DFT results

| formula | space group | method | single-axis rms displacement u_rms (Y, 298 K) [Å] | single-axis rms displacement u_rms (Fe, 298 K) [Å] | single-axis rms displacement u_rms (Ge, 298 K) [Å] |
|---|---|---|---|---|---|
| YFe2Ge2 | I4/mmm, #139 | DFT (r2SCAN) | 0.076 | 0.081 | 0.077 |